Calculated properties

LAK gives a 2D sheet of ordered AlTe0.25Se0.25S0.5 a hole mass (harmonic mean over directions) of 0.254 m_e.
DFT-PBEsol gives hexagonal GaIn2LuO6 [P-6m2, #187] (remark: doubtful) a hole mass (harmonic mean over directions) of 1.938 m_e.
GLLB-SC predicts that CsCl-type CsI has a hole mass (harmonic mean over directions) of 1.126 m_e.
DFT (r2SCAN) gives trigonal Pb6SeTe5 [P-3m1, #164] (-2% axial strain in the [11-20] direction) (remark: doubtful) a hole mass (harmonic mean over directions) of 0.129 m_e.
DFT-PBE gives HgMnTe2 [Cm] (remark: doubtful: the gap is so narrow that the bands may be inverted) a hole mass (harmonic mean over directions) of 0.486 m_e.
DFT-PBE predicts that m-HfO2 (-1.5% (010) biaxial strain) (remark: doubtful) has a hole mass (harmonic mean over directions) of 3.425 m_e and an energy relative to the unstrained cell of 4.504 meV/atom.
rev-vdW-DF2 gives tetragonal ordered Ba0.5Sr0.5HfO3 [P4/mmm, #123] (shear strain of +1.2% between the [110] and [001] directions) (remark: doubtful) a hole mass (harmonic mean over directions) of 1.159 m_e.
DFT-PBE predicts that rhombohedral Al2BiLaO6 [R32, #155] (-0.75% (0001) biaxial strain) has a hole mass (harmonic mean over directions) of 1.950 m_e, an energy relative to the unstrained cell of 1.821 meV/atom and a mean in-plane stress, positive in tension of -3.184 GPa.
DFT (LDA) gives orthorhombic HPbOCl [Pnma, #62] (shear strain of +4.5% between the [001] and [010] directions) (remark: doubtful) a hole mass (harmonic mean over directions) of 1.324 m_e.
DFT-PBEsol gives K3NaS2O8 [P-3m1] (+2.4% biaxial strain in the (10-10) plane, other dimensions held) (remark: doubtful) a hole mass (harmonic mean over directions) of 4.789 m_e.
LAK predicts that MgLa2O4 [I4/mmm] (+0.8% biaxial strain in the (001) plane) (remark: doubtful) has a hole mass (harmonic mean over directions) of 2.328 m_e.
DFT-PBEsol gives a 2D sheet of BiSbTe3 (remark: doubtful) a hole mass (harmonic mean over directions) of 0.253 m_e.
PBE+D3(BJ) gives Al2SbPO8 [P222] (remark: doubtful) a hole mass (harmonic mean over directions) of 3.663 m_e.
DFT-PBE predicts that LaYAl2O6 [P-3m1] (on the lattice of LaYSc2O6) has a hole mass (harmonic mean over directions) of 1.903 m_e.
DFT-PBEsol predicts that orthorhombic SnTiPb2O6 [Pmm2, #25] has a hole mass (harmonic mean over directions) of 0.562 m_e.
PBE+D3 gives tetragonal ZnSnO2 [P4mm, #99] (remark: doubtful) a hole mass (harmonic mean over directions) of 1.142 m_e.